Simulation summary

tetragonal AgFr2SbBr2Cl4 (space group I4/mmm) | r²SCAN+D4 | E_f: -1.5 eV per atom
In4PNSb2 (space group Amm2) | PET-OMat-S (machine-learned potential) | E_f: 0.1 eV per atom